Computed values

With PBEsol, for the best-conducting or the mean polarisation, we obtain for NaMo6Se8 (R-3) (wavelength: 555, thickness: 200) (remark: above a zero of ε1 at 0.23 eV that is too damped to count) an energy of the lowest-lying plasmon mode for the most conducting or the mean polarization of 21.57 eV.

With r²SCAN+D4, we obtain for GaGeS (R3̄m, No. 166) a ΔHf of -0.47 eV per atom.

With r²SCAN, we obtain for barium dibromide (Pca2₁, No. 29) a ΔHf of -2.51 eV per atom. In the lab, BaBr2 (Pnma) shows a formation enthalpy of -757.3 kJ/mol (298 K).

Calculations on BaIrIn2 (Cmcm) with r²SCAN+rVV10 yield a mass per unit volume of 9.04 g/cm³, a formation energy with respect to competing phases of 4 meV per atom, a cohesive energy Ec of 4.27 eV per atom and a DOS(EF) of 0.46 per eV per atom.

With HSE, we obtain for ScCa₂NaO₄ (Fmm2, No. 42) a theoretical bandgap of 5.61 eV.

Calculations on FeMgB₄ (Cmmm, No. 65) with r²SCAN yield a largest site-resolved magnetic moment of 1.05 Bohr magnetons, a saturation magnetization of 0.00 T, a spin polarization ratio at the Fermi energy (absolute value) of 0.0 % and an energy of the lowest non-ferromagnetic order relative to the ferromagnetic state of -35.8 meV per magnetic atom.

With DD-r²SCANH with spin-orbit coupling, we obtain for BaTlI₃ (Cmcm, No. 63) a difference between the lowest direct and fundamental band gaps (E_dir − Eg) in DD-r2SCANH of 0.17 eV.

Calculations on Mg3SbBr3 (Pm-3m) with r²SCAN+rVV10 yield a ΔHf of -1.18 eV per atom.